formula; system; method; remark; result
a regular Si-O bond near the interface of SiO2 on the polar faces of 4H-SiC (model 3); 0.2 Å into the amorphous SiO2 from interface 1, the Si face, (0001), of 4H-SiC against SiO2, total charge 0, reaction: Si-O + H2O → Si-OH + H-O; HISS; "one path at one site in one model; a route with other bond changes is lower; an end point may not be fully relaxed; HSE06 and r2SCAN have different tops; not checked against measurements"; "forward activation energy 1.65 eV; Ea,rev 1.88 eV"
a Si dangling bond (backed by two N and one O) near the interface of Si4O5N2 on Si(001); 1.9 Å into the amorphous Si4O5N2 from interface 1, total charge 0, reaction: Si• + H2S → Si-SH + H; r2SCAN; "one path at one site in one model; not checked against measurements"; "forward activation energy 0.60 eV; Ea,rev 0.04 eV; total-energy change from initial to final state 0.57 eV"